Computed values

With r²SCAN, we obtain for NiCo2V3Si3 (space group P3m1) (remark: doubtful: the cell's symmetry or starting geometry may have kept it from a lower structure) a density of states within about 0.2 eV of the Fermi level of 0.321 states/eV per atom, a spin polarisation near the Fermi level of 88.18 % and a largest spin moment on one atom of 0.802 μB.

Calculations on CuCdS2 (space group P3m1) with GGA-PBE yield a density of states within about 0.2 eV of the Fermi level of 0.538 states/eV per atom.

Calculations on Ta2SeS (space group P-6m2) with GGA-PBE yield a density of states within about 0.2 eV of the Fermi level of 0.649 states/eV per atom and a mean Fermi velocity of 5.238 10⁵ m/s.

Calculations on In2Ti (space group I4/mmm) with WC (remark: doubtful) yield a density of states within about 0.2 eV of the Fermi level of 0.531 states/eV per atom.

Calculations on TaTiSi2 (space group Pmm2) with WC yield a density of states within about 0.2 eV of the Fermi level of 0.569 states/eV per atom.

With GGA-PBEsol, we obtain for Cu3NiPt (space group P3m1) (on the lattice of PtNiAl3) (remark: doubtful) a density of states within about 0.2 eV of the Fermi level of 0.800 states/eV per atom.

With r²SCAN, we obtain for CoWTi2Si4 (space group Pm) a density of states within about 0.2 eV of the Fermi level of 0.479 states/eV per atom.

With LDA, we obtain for TiHgSnTe4 (space group R3m) a density of states within about 0.2 eV of the Fermi level of 0.599 states/eV per atom, a spin polarisation near the Fermi level of 37.00 % and a largest spin moment on one atom of 0.337 μB.